First-principles data

rev-vdW-DF2//r2SCAN+rVV10 gives initially bare rutile GeO2(110), after replacing 3.7 O per nm² by S (1.07 nm² surface cell) (remark: a rebuilt layer, which a real surface needn't reach; sensitive to the slab's thickness) a ΔE_vac vs. the unmodified surface (referenced to the potential deep in the slab) of -0.22 eV.